Computed values

Q: What does LDA give for As<sub>Te</sub> (next to 3 Sc) in ScGeSbTe<sub>4</sub> [R3m, No. 160] (sublattice concentration 1/16)?
A: The DOS within ~0.4 eV of E<sub>F</sub> is 0.134 states/eV per atom.

Task: estimate the GGA-PBE result for ordered Zr<sub>0.25</sub>Ti<sub>0.75</sub>Si [Cmc2<sub>1</sub>, No. 36].
Answer: DOS within ~0.4 eV of E<sub>F</sub> 0.409 states/eV per atom